A surface Ta atom (bonded to H and 10 Ta; level with the adsorbate-free surface's top heavy atom; one of 2 alike) beside the adsorbed product of the step Et* → CH2=CH2* + H* (earlier: Et is adsorbed alone) on adsorbate-free Ta(110) (areal coverage of 0.81 per square nanometer) was studied in r2SCAN+rVV10 (remark: the product may have lower forms), where its bond length Ta-H equals 1.98 Å, its shortest bond length Ta-Ta equals 2.76 Å and its longest bond length Ta-Ta equals 3.34 Å.